Simulation summary

GdMgPd intermetallic [#189]; r2SCAN; CIE L*: 81; a* value: 0.00; CIE 1976 b* coordinate: 13; C* (CIELAB color): 13
silver tantalum tungsten oxide AgTaWO6 [#146]; r2SCAN; m* of holes parallel to the (001) plane: 1.7 m_e
C18H42O2OsP2 [#2]; r²SCAN+rVV10; 5d orbital population per Os atom (occupied states): 6.1; occupied Os 5d band center relative to the valence band maximum: -2.23 eV; 1s orbital population per H atom (occupied states): 0.7; occupied H 1s band center relative to the valence band maximum: -5.33 eV; 2p orbital population per C atom (occupied states): 3.1; occupied C 2p band center relative to the valence band maximum: -5.28 eV
MgAg5Au6 intermetallic [#65]; r2SCAN; σ_abs/V for a small spherical nanoparticle in water at λ = 400–700 nm: 33 μm²/μm³; σ_abs/V for a small spherical nanoparticle in water at λ = 700–1350 nm: 1.2 μm²/μm³
LiCaPO4 (lithium calcium orthophosphate) [#159]; r2SCAN; average Bader charge of Li: 0.90 e; average Bader charge of Ca: 1.65 e; average Bader charge of P: 3.87 e; average Bader charge of O: -1.61 e
magnesium cobalt oxide MgCoO2 [#11]; r²SCAN+U; elastic stiffness constant C11: 334 GPa; elastic stiffness constant C12: 104 GPa; elastic stiffness constant C13: 106 GPa; elastic stiffness constant C22: 317 GPa; elastic stiffness constant C23: 111 GPa; elastic stiffness constant C33: 318 GPa
C16H18ClN3O [P-1]; r²SCAN+rVV10; mean Bader atomic volume of carbon: 9.2 Å^3; mean Bader atomic volume of hydrogen: 6.3 Å^3; mean Bader atomic volume of oxygen: 16.8 Å^3; mean Bader atomic volume of nitrogen: 13.0 Å^3; mean Bader atomic volume of chlorine: 32.0 Å^3
Tb (elemental terbium) [#229]; r2SCAN; σ_abs/V for a small spherical nanoparticle in water at λ = 400–700 nm: 19 μm²/μm³; σ_abs/V for a small spherical nanoparticle in water at λ = 700–1350 nm: 9.8 μm²/μm³
NiRhCu3 intermetallic [#9]; r2SCAN; nearest-neighbour Cu–Cu distance: 2.49 Å; minimum nickel–rhodium bond distance d_min: 2.51 Å
PbGaNbO5 [C2/c]; r2SCAN; volume: 13.9 Å^3/atom
TlGaSiO4 [#173]; r2SCAN; mean Bader atomic volume of thallium: 28.8 Å^3; mean Bader atomic volume of gallium: 8.6 Å^3; mean Bader atomic volume of silicon: 2.8 Å^3; mean Bader atomic volume of oxygen: 16.5 Å^3
Pb3(SeO3)2I2 [#15]; r²SCAN + SOC; energy separation of the spin-split valence bands: 0.00 meV; valence-band spin-splitting coefficient α: 0.00 eV Å; conduction band spin-splitting energy: 0.00 meV; k-linear conduction-band spin-splitting coefficient: 0.00 eV Å
tantalum niobium germanide Ta2NbGe6 [#21]; r2SCAN; heat of formation: -0.24 eV atom⁻¹
La6RhZn2 intermetallic [#189]; r2SCAN; volume: 29.1 Å^3/atom
MnPd4Bi intermetallic [#12]; r2SCAN; Vzz(Mn): 2.30 ×10²¹ V/m²; Mn quadrupolar asymmetry parameter ηQ: 0.20; Mn quadrupolar coupling constant CQ (absolute value): 18.4 MHz; highest NQR transition frequency for Mn: 5.46 MHz; Vzz(Bi): 4.26 ×10²¹ V/m²; Bi quadrupolar asymmetry parameter ηQ: 0.95
AgV(SO4)2 [#148]; HSE06; max. abs. magnetic moment per V atom (within atomic spheres): 1.58 μB